{"formula": "ordered Mg0.25Zn0.75O", "sg": "P3m1", "xc": "r²SCAN", "effective mass of electrons [m₀]": 0.25}
{"formula": "Ti3MoSi3Ge", "sg": "Pm", "case": "+1.5% biaxial strain in the (001) plane", "xc": "PET-MAD-S 1.6 (machine-learned potential)", "E_strain [meV atom⁻¹]": 5.250, "average in-plane normal stress (+ tensile, − compressive) [GPa]": 3.770}
{"formula": "ordered Sn0.5Ge0.5Se", "sg": "R-3m", "xc": "PBE", "length of lattice vector a [Å]": 4.134, "c-axis lattice parameter [Å]": 20.34, "crystal density [g/cm³]": 5.781, "average nearest-neighbor distance ⟨dNN⟩ [Å]": 2.894, "shortest Ge nearest-neighbour distance [Å]": 2.859, "distance from germanium to the furthest atom in its first coordination sphere [Å]": 2.859}
{"formula": "alpha-SnCN2H5I3", "sg": "Amm2", "xc": "LDA", "computed electronic band gap [eV]": 0.29}
{"formula": "Na2Be3S4", "sg": "P-6m2", "case": "+2.4% biaxial strain parallel to (0001), zero out-of-plane strain", "xc": "rSCAN", "remark": "doubtful", "hole conductivity effective mass (directional harmonic mean) [m₀]": 0.797}
{"formula": "BaSb2O6", "sg": "P-31m", "case": "(0001) in-plane biaxial strain of +1.2%", "xc": "PBE", "strain component in the direction normal to (0001) [%]": -1.041}
{"formula": "Y2HfSiO7", "sg": "Cm", "case": "in the Y2HfTiO7 lattice", "xc": "PBE", "computed minimum direct energy gap [eV]": 4.611}
{"formula": "anti-CdI2-type CTa2", "xc": "r²SCAN", "electronic DOS in a window of about ±0.2 eV centered on the Fermi energy [states/eV per atom]": 0.220, "average band velocity magnitude at EF [10⁵ m/s]": 5.080}